Simulation summary

Formula	Symmetry	System	Theory	Remark	Mean electron mass [electron masses]
Lu₂CN₂O₂	P6₃/mmc, No. 194	-	HSE	-	0.61
Pb₃ZrTi₂O₉	P4/mmm, No. 123	at 1.5 GPa	r²SCAN	-	0.78
LaBr₃	R3̄, No. 148	fixed YBr₃ cell	HSE12	-	1.22
Cs₃ClBr₂	P3̄m1, No. 164	-	GGA-PBEsol	-	0.38
KMgSbBr₂Cl₄	C2, No. 5	-	GGA-PBEsol	doubtful	1.12
CsVN2	Fd-3m	-	DFT-LDA	-	0.20
TlIF₆	R3̄m, No. 166	-	MS2	-	1.28
InGa₂Sc₃N₆	Amm2, No. 38	+2% (001) biaxial strain, out-of-plane dimension fixed	r²SCAN	-	0.10
C₈H₁₈N₂Te₄	C2/m, No. 12	-0.75% isotropic strain within the (100) plane	rVV10	-	1.23
Cu₂InGaS₄	I4̄2m, No. 121	-	r²SCAN	-	0.13
C₅H₃ClN₂O₂	P1, No. 1	at 4 GPa	r²SCAN+D3(BJ)-ATM+SOC	-	1.62
CsRbO₂	C2/c, No. 15	fixed CsKO₂ cell	DFT-LDA	-	0.83
Ge₆H₂₂N₂O₆P₂	P2₁/c, No. 14	-	HSE06+D3(BJ)	-	0.94
WSO₆	Cmmm, No. 65	-	TPSS	doubtful	0.58
SiC₂N₄	Pn3̄m, No. 224	+2% isotropic strain within the (001) plane	GGA-PBEsol	doubtful	0.80
Cs4Pb4I3Cl9	Pm	-	HSE	-	0.86